Computed values

amorphous HfO2 with 6.7 OH per nm², HfI4 adsorbed on a full inhibitor layer of (dimethylamino)trimethylsilane (bound by SiMe3(NMe2) + H* → SiC3H9* + C2H7N; 2.5 per nm²), less one molecule per cell,, 1.19 nm² cell, gas at 10 Pa by transition-state theory on r2SCAN+rVV10 (remark: not checked against measurements; it binds more strongly between the inhibitors; one patch of a glass that a learned potential made; with estimated vibrations) -> common logarithm of the fraction of sites occupied by the intact molecule at equilibrium at 250 °C, disregarding reactions -0.9